First-principles data

Mg5SSe4 in I4/mmm, +0.75% equibiaxial strain in (001) by DFT-r2SCAN (remark: without LO-TO splitting) -> highest phonon wavenumber at q = 0 (without LO–TO splitting) 331 cm-1
Y2SeSCl2 in Pmm2 by HSE06+D3 -> ρ 3.531 g/cm^3, mean nearest-neighbour distance 2.688 angstrom, average distance d_avg from S to the 4 nearest atoms 2.765 angstrom, average distance d_avg from Se to the 4 nearest atoms 2.802 angstrom
K4NaCsI6 in C2/m by DFT-PBEsol -> ΔH_f -1.59 eV/atom
Pt3NiBa8 in R-3m by r2SCAN+rVV10 -> mean density of states in a window of roughly ±0.4 eV centred on E_F 0.621 states/eV per atom, E_mix (ref. Ba2Pt and Ba2Ni, both R-3m) 2.616 meV/atom